DFT results

r2SCAN predicts that a (11-20)-oriented surface of BaRu2O6 (P-31m, #162) (7.9 Å film) has an electron work function of 5.04 eV.
GAM predicts that a (100)-oriented surface of LaSc2Al2 (P4/mbm, #127) (17.0 Å film) has an electron work function of 3.81 eV.
r²SCAN+rVV10 predicts that a (010)-oriented surface of Sc3RhGaAl2Sn2 (Amm2, #38) (12.0 Å film) has an electron work function of 3.82 eV.
HISS predicts that a (11-20)-oriented surface of Ti4AlC2S (P-6m2, #187) (4.7 Å film) has an electron work function of 3.92 eV.
r2SCAN gives a (100)-oriented surface of ZrCuSiP (P4/nmm, #129) (7.1 Å film) an electron work function of 4.71 eV.
HSE06 predicts that a (11-20)-oriented surface of Zr4SiC2P (P-6m2, #187) (8.4 Å film) has an electron work function of 3.00 eV.
PBEsol gives the (100) surface of TaV4Ga3 (Immm) (8.5 Å film) an electron work function of 4.06 eV.
PBEsol gives a slab model of the (001) surface of La3Pt3P2 (about 8 Å thick (on the ordered crystal's own axes), with Pd for the outermost Pt) an electron work function of 3.63 eV.
PBEsol predicts that a (010)-oriented surface of MgRuGa2 (P2_1/c, #14) (7.4 Å film) has an electron work function of 4.43 eV.
TASK gives a freestanding sheet of Ta2BSe2 (R-3m, #166) (1 layer) (remark: doubtful) an electron work function of 5.12 eV.
v2-sregTM predicts that the (100) surface of V2HfMoO8 (Cmm2) (9.8 Å film) has an electron work function of 5.13 eV.
r2SCAN gives the (001) surface of Zr5S2 (C2/c) (15.9 Å film) an electron work function of 3.51 eV.
HSE06 predicts that a (11-20)-oriented surface of V2CGe (R3m, #160) (7.4 Å film) (remark: doubtful) has an electron work function of 4.00 eV.
BEEF-vdW predicts that a (100)-oriented surface of Sr3Au2In7 (C2/m, #12) (15.0 Å film) has an electron work function of 3.65 eV.
PBEsol gives a (001)-oriented surface of YNiAl3 (Pnma, #62) (10.6 Å film) an electron work function of 3.00 eV.
GAM predicts that a (100)-oriented surface of Fe3S (I-4, #82) (8.9 Å film) (remark: doubtful) has an electron work function of 4.28 eV.
PBEsol gives a (10-10)-oriented surface of Ti6MnP2 (P-62m, #189) (5.9 Å film) an electron work function of 3.83 eV.
r²SCAN+D3(BJ) predicts that a (110)-oriented surface of TiCu2Al (Fm-3m, #225) (8.4 Å film) has an electron work function of 4.63 eV.
PBEsol gives a (100)-oriented surface of Sc5AsTe5 (C2/m, #12) (18.1 Å film) an electron work function of 3.97 eV.
PBEsol gives a (11-20)-oriented surface of SrAgBi (R-3m, #166) (5.0 Å film) an electron work function of 3.38 eV.
OFR2 gives a (110)-oriented surface of PdAuSn (I4mm, #107) (12.5 Å film) an electron work function of 4.59 eV.
HSE06 predicts that the (001) surface of V2Mo13 (P-1) (12.7 Å film) has an electron work function of 3.73 eV.
HSEsol gives a (110)-oriented surface of TiNb4Mo5 (P4/mmm, #123) (6.8 Å film) an electron work function of 4.79 eV.
PBEsol gives a (11-20)-oriented surface of NiCu3 (R-3m, #166) (3.7 Å film) an electron work function of 4.58 eV.
HSE06 gives a (11-20)-oriented surface of V4AlC2P (P-6m2, #187) (4.4 Å film) an electron work function of 4.34 eV.
vdW-DF3-opt2 gives a freestanding sheet of Sb2S2Te (R3m, #160) (3 layers) (remark: doubtful) an electron work function of 4.31 eV.
HSE06 gives a (10-10)-oriented surface of Ti2CSb (P6_3/mmc, #194) (5.6 Å film) an electron work function of 3.19 eV.
HSE06 gives a slab model of the (10-10) surface of Mg5Cu (about 9 Å thick ({11-20} on the underlying hexagonal axes), with In for the outermost Mg) an electron work function of 4.03 eV.
r²SCAN+SOC predicts that a (111)-oriented surface of In3Sn (Pm-3m, #221) (13.6 Å film) has an electron work function of 4.01 eV.
PBEsol predicts that a (110)-oriented surface of Ti2TaBi (P4/mmm, #123) (12.3 Å film) has an electron work function of 4.22 eV.
PBEsol gives a (100)-oriented surface of U2TlSe6 (Immm, #71) (3.9 Å film) an electron work function of 4.28 eV.
HSE06 gives a (100)-oriented surface of Ni2Si (P4/nmm, #129) (5.1 Å film) an electron work function of 4.64 eV. In the lab, Ni2Si (Pnma) shows a work function of 4.9 eV.